DFT results

Formula & Space group & Case & Method & Result \\
\hline
strontium metasilicate & Pna2_1 & Sb incorporated on the Si sublattice (Sb_Si), 1/8 substitution & DD-PBE0 & calculated gap between the highest occupied and lowest unoccupied levels 4.262 eV; total spin magnetic moment of the cell 1 Bohr magnetons; largest atomic spin magnetic moment 0.288 Bohr magnetons \\
Rb2NiH4 & I4/mmm & (100) surface, 8.8 Å film & GAM & calculated band gap 1.11 eV \\
(100) barium thioaluminate surface & P4/nbm & slab thickness = 15.3 Å & DFT-HSE06 & conduction band minimum below the vacuum level 2.37 eV \\
BaSiS3 & C2/m & - & WC & calculated band gap 2.78 eV \\